{"formula": "SrEuCmNbO6", "sg": "P-1", "xc": "r²SCAN", "net moment [μB per formula unit]": 7, "magnetisation [T]": 0.56}
{"formula": "C16H15N2O3P", "sg": "P-1", "xc": "r2SCAN+rVV10", "electrons per atom (filled shells, C 2p)": 2.9, "band centre from the valence band top (filled shells, C 2p) [eV]": -4.48, "electrons per atom (filled shells, H 1s)": 0.7, "band centre from the valence band top (filled shells, H 1s) [eV]": -5.70, "electrons per atom (filled shells, P 3p)": 1.3, "band centre from the valence band top (filled shells, P 3p) [eV]": -5.00}
{"formula": "CaInMg", "sg": "P4/nmm", "xc": "r²SCAN", "interband ε2 (0.5 eV)": 38, "interband ε2 (0.75 eV)": 20, "interband ε2 (1 eV)": 15, "interband ε2 (1.25 eV)": 27, "interband ε2 (1.5 eV)": 29, "interband ε2 (2 eV)": 20}
{"formula": "CaLa2Cu", "sg": "Cmcm", "xc": "r²SCAN", "energy of formation [eV per atom]": -0.02}